Task: estimate the PET-OMat-S (machine-learned potential) result for Zr₂Ge (I4/mcm, #140).
Answer: ΔEf -0.73 eV per atom

Q: What does DFT-PBEsol give for ordered In₀.₅Ga₀.₅VO₄ (P2, #3) (superlattice with a 1 + 1 repeat)?
A: The electron effective mass m* is 1.90 m_e.